Simulation summary

r2SCAN+D3(BJ)-ATM predicts that K2CdSnS4 (space group I-4) has a hole conductivity effective mass (directional harmonic mean) of 0.851 mₑ.

PBEsol gives stannite ZnAg2GeS4 a hole conductivity effective mass (directional harmonic mean) of 0.242 mₑ, an arithmetic mean of the Voigt and Reuss shear moduli of 21.83 GPa, an E_Hill of 59.34 GPa, a C11 of 82.79 GPa and a C12 of 59.17 GPa.

AM05 predicts that CdMgSrAs2O8 (space group R3, No. 146) (remark: doubtful) has a hole conductivity effective mass (directional harmonic mean) of 3.728 mₑ.

PBEsol predicts that Cu2InAlTe4 (space group I-4) has a hole conductivity effective mass (directional harmonic mean) of 0.146 mₑ, an arithmetic mean of the Voigt and Reuss shear moduli of 22.99 GPa, an E_Hill of 60.43 GPa, a C11 of 74.21 GPa and a C12 of 44.63 GPa.

optB88-vdW predicts that Cs2TeF4Cl2 (space group I4/mmm, No. 139) has a hole conductivity effective mass (directional harmonic mean) of 2.121 mₑ.

HSE12+SOC gives Bi2SrBa3O (space group Immm, No. 71) a hole conductivity effective mass (directional harmonic mean) of 0.152 mₑ, an arithmetic mean of the Voigt and Reuss shear moduli of 22.99 GPa, an E_Hill of 57.10 GPa, a highest phonon frequency at q = 0 for the cell used in the calculation of 244.6 cm⁻¹, a Poisson's ratio from the Hill-averaged bulk and shear moduli of 0.241 and a polycrystalline longitudinal sound velocity of 3.294 km s⁻¹.

rVV10 predicts that SiSbSe3 (space group R-3, No. 148) (remark: doubtful: the gap is so narrow that the bands may be inverted) has a hole conductivity effective mass (directional harmonic mean) of 0.213 mₑ.

PBEsol+D3(BJ) predicts that CdBaH2O2F2 (space group Pm, No. 6) (remark: doubtful) has a hole conductivity effective mass (directional harmonic mean) of 3.897 mₑ.

PBEsol predicts that Al2Te2S (space group P1, No. 1) (remark: doubtful) has a hole conductivity effective mass (directional harmonic mean) of 0.657 mₑ.

TASK predicts that ScCsS2 (space group R-3m, No. 166) has a hole conductivity effective mass (directional harmonic mean) of 0.602 mₑ.

TASK gives Ag2SrS2 (space group P-3m1, No. 164) a hole conductivity effective mass (directional harmonic mean) of 0.513 mₑ.

r²SCAN predicts that Cd4SSe2Te (space group P-4m2, No. 115) has a hole conductivity effective mass (directional harmonic mean) of 0.255 mₑ, an arithmetic mean of the Voigt and Reuss shear moduli of 15.21 GPa, an E_Hill of 41.49 GPa, a C11 of 77.80 GPa and a C12 of 32.13 GPa.

PBEsol gives Pb5STe4 (space group R3m) (remark: doubtful: the gap is so narrow that the bands may be inverted) a hole conductivity effective mass (directional harmonic mean) of 0.664 mₑ.

PBEsol predicts that SnGe2SiO8 (space group C2/m, No. 12) has a hole conductivity effective mass (directional harmonic mean) of 1.358 mₑ, an arithmetic mean of the Voigt and Reuss shear moduli of 132.0 GPa, an E_Hill of 332.3 GPa, a Poisson's ratio from the Hill-averaged bulk and shear moduli of 0.258 and a polycrystalline longitudinal sound velocity of 8.199 km s⁻¹.

r²SCAN predicts that CdZn5Te6 (space group P31m, No. 157) has a hole conductivity effective mass (directional harmonic mean) of 0.273 mₑ, a highest phonon frequency at q = 0 for the cell used in the calculation of 182.5 cm⁻¹ and a mixing energy relative to ZnTe and CdTe in the P63mc structure of 4.331 meV/atom.

r²SCAN predicts that HgZnC4N4Se3S (space group P1, No. 1) (remark: doubtful) has a hole conductivity effective mass (directional harmonic mean) of 2.847 mₑ.